{"compound": "single Ti-for-Ta substitution 0.8 Å under the terminating Si plane of TaSi2(10-12)", "method": "rev-vdW-DF2", "d_min(Ti–Ta) [Å]": 3.23}